Within MACE-MPA-0 (machine-learned potential), monoclinic TiPtRu2Si4 [Pm] is found to have a volume per atom of 14.5 Å³ per atom. Within rMS-RPBEl, tetragonal RbNa2MnO4 [I-4] is found to have a calculated electronic band gap of 1.90 eV.